Computed values

Formula	Symmetry	Method	Calculated E_g (direct) [eV]
Na2BaS2	P-3m1	r²SCAN	3.622